According to r2SCAN+D3(BJ), GaS [R-3m] ([1-100]–[0001] shear strain: +3.38%) has a strain-induced change in total energy of 0.821 meV atom⁻¹ and a tangential stress of 0.303 GPa.